DFT results

When AlGa5B2N8 [P3m1] (P = 12 GPa) is calculated with PBEsol, the directionally averaged hole effective mass (harmonic mean) is 0.677 m_e.

When TlLi2Cl5 [I4mm] is calculated with PBEsol (remark: doubtful), the directionally averaged hole effective mass (harmonic mean) is 1.271 m_e.

When InGa3Al4As8 [C2] is calculated with revTPSS, the directionally averaged hole effective mass (harmonic mean) is 0.176 m_e.

When Zn2MgSSe2 [Cmc21] is calculated with r²SCAN, the directionally averaged hole effective mass (harmonic mean) is 0.465 m_e.

When C2H7N3S2 [P-1] (at 1 GPa) is calculated with rVV10 (remark: doubtful), the directionally averaged hole effective mass (harmonic mean) is 3.477 m_e.

When C2H6Cd [P21/c] is calculated with r2SCAN+D3(BJ) (remark: doubtful), the directionally averaged hole effective mass (harmonic mean) is 1.688 m_e.

When vacancy-ordered double perovskite Rb2SeBr6 [Fm-3m] (+2.4% strain along [111], no Poisson relaxation) is calculated with TASK, the directionally averaged hole effective mass (harmonic mean) is 2.360 m_e.

We ran LDA on AlIn2Sb3 [Imm2] and found that its directionally averaged hole effective mass (harmonic mean) is 0.057 m_e.